Within LDA, a bilayer of α-In2Se3 (fourfold side down) on α-In2Se3 (fourfold side up) midway between AcBbA BcCaB and AcBbA CaAbC stacking (-4% in-plane biaxial strain, sites labeled bottom to top, uppercase for anions and lowercase for cations) (remark: not checked against measurements; a layer's own planes slip at some shifts, so it may keep its form only by symmetry) is found to have an energy relative to AcBbA BcCaB stacking of 16.08 meV per unit cell and an interlayer spacing between the facing atomic planes of 3.095 Å.